Formula & Symmetry & System & Theory & Remark & Result \\
\hline
rhombohedral InSnSb & R3m, No. 160 & (11$\bar{2}$0) surface plane, 4.2 Å film & PBEsol & - & E$_{surf}$ 0.4 J/m^2 \\
WVS4 & Cm & sheet, 2 layers & rev-vdW-DF2 & - & work function 6.1 eV \\
Al$_2$GaInSb$_4$ & Amm2 & Ge$_{Ga}$ center (site 2 of 2), sublattice concentration 1/4 & PET-MAD-S 1.6 (machine-learned potential) & - & substitutional energy 0.8 eV \\
orthorhombic Pd$_8$InGa$_2$ & Immm, No. 71 & Zn atom occupying a Pd lattice site (next to 2 Ga, 2 In and 7 Pd), 1 in 24 & r2SCAN & - & density of states within about 0.4 eV of the Fermi energy 0.333 states/eV per atom \\
tetragonal Ti$_3$Mo$_2$Pt & P4/mmm, No. 123 & - & EAM (force field) & - & bulk elastic modulus 174 GPa \\
HfCoSi & Pnma & (010) surface, 3.8 Å film & HSE06 & - & work function 4.1 eV \\
monoclinic Sn$_2$Ge$_6$Se$_7$Te & Pm, No. 6 & neutral Se-site vacancy (site 4 of 7), 32-atom cell, from the pure elements & LDA & doubtful: it includes the strain energy of another functional's geometry & E$_f$ 2.6 eV \\
tetragonal Ca$_2$La$_4$As$_3$N$_2$ & I4/mmm, No. 139 & neutral O at an interstitial site, 33-atom cell, from the pure elements & LDA & doubtful: it includes the strain energy of another functional's geometry & E$_f$ -3.3 eV \\
trigonal HfSn$_3$S$_7$Te & P3m1, No. 156 & Sc atom occupying a Hf lattice site, 1 in 4 & r2SCAN & - & density of states within about 0.4 eV of the Fermi energy 0.174 states/eV per atom \\
La4Ni8AgAuSb6 & I-42m & - & PBEsol & - & mean atomic volume 19 Å3/atom \\
monoclinic K$_2$TeSe$_3$ & P2$_1$/c, No. 14 & As atom occupying a Se lattice site (site 3 of 3), 1 in 12 & MACE-MPA-0 (machine-learned potential) & - & substitutional energy 0.6 eV \\
monoclinic Cu$_2$ZrTe$_3$ & C2/m, No. 12 & - & N12 & - & density of states within about 0.4 eV of the Fermi energy 0.122 states/eV per atom \\